Within HSEsol, a neutral vacancy on the Pd sublattice (V_Pd) in Zr2PdSi2 (space group #71) (cell size N_atoms = 35) is found to have an average DOS within approximately ±0.4 eV of the Fermi level of 0.488 states/eV per atom.
Au substituting for Ni (Au_Ni) (next to 4 Fe and 8 Ni) in FeCo2Ni2 (space group #107) (25% Au substitution) was studied in r2SCAN+rVV10, where its average DOS within approximately ±0.4 eV of the Fermi level equals 0.799 states/eV per atom, its spin polarization ratio near the Fermi energy equals -65.95 %, its net magnetic moment of the simulation cell (spin only) equals 15.07 Bohr magnetons and its largest atomic spin magnetic moment equals 2.993 Bohr magnetons.
Al substituting for As (Al_As) (site 2 of 3) in La2Co3CuAs4 (space group #115) (25% Al substitution) was studied in PBEsol+SOC, where its average DOS within approximately ±0.4 eV of the Fermi level equals 0.769 states/eV per atom, its net magnetic moment of the simulation cell (spin only) equals 1.041 Bohr magnetons, its largest atomic spin magnetic moment equals 0.945 Bohr magnetons and its maximum absolute local orbital moment equals 0.138 Bohr magnetons.
Ru9Ir7 (space group #156) was studied in r2SCAN+SOC, where its average DOS within approximately ±0.4 eV of the Fermi level equals 0.895 states/eV per atom.
Within optB88-vdW, Ru substituting for Pt in PtIn2 (space group Fm-3m) (1 in 8) is found to have an average DOS within approximately ±0.4 eV of the Fermi level of 0.430 states/eV per atom.
Re substituting for Nb (Re_Nb) in L12 NbRu3 (space group #221) (1 out of 8) was studied in DFT-r2SCAN, where its average DOS within approximately ±0.4 eV of the Fermi level equals 0.997 states/eV per atom.
Within DFT-PBEsol, SrMgZn (space group P31m) is found to have an average DOS within approximately ±0.4 eV of the Fermi level of 0.784 states/eV per atom.
Within DFT (LDA), Sn4S5SeTe2 (space group #6) is found to have an average DOS within approximately ±0.4 eV of the Fermi level of 0.237 states/eV per atom.
V7Co (space group #229) was studied in DFT-PBEsol, where its average DOS within approximately ±0.4 eV of the Fermi level equals 1.300 states/eV per atom.
NbW3Mo2 (space group #74) was studied in DFT-PBEsol, where its average DOS within approximately ±0.4 eV of the Fermi level equals 0.473 states/eV per atom.
Within DFT-PBEsol, a neutral vacancy on the In sublattice (V_In) in Na3AuIn2 (space group #227) (cell size N_atoms = 24) is found to have an average DOS within approximately ±0.4 eV of the Fermi level of 0.379 states/eV per atom.
Within r2SCAN+D3(BJ)-ATM+SOC, a neutral C interstitial in CaBi (space group P4/mmm) (32-atom cell) (remark: doubtful) is found to have an average DOS within approximately ±0.4 eV of the Fermi level of 0.391 states/eV per atom.